When a vacant carbon site adjacent to arsenic replacing silicon in 4H-silicon carbide in P63mc (4H polytype, charge 0, spin 1/2, on the hexagonal site of Si and the quasi-cubic site of C, about Cs symmetry, nucleus: C with 4 Si at 1.87 to 1.91 Å, 4.8 Å from the atom with the most spin, mean of 2 alike) is calculated with r2SCAN on HSE06 geometries (remark: in a test radical the isotropic part was over 25% off the all-electron value), the A_iso(¹³C) is 35.0 MHz and the anisotropic ¹³C HFC A_aniso (A∥ = A_iso + 2A_aniso) is 3.65 MHz.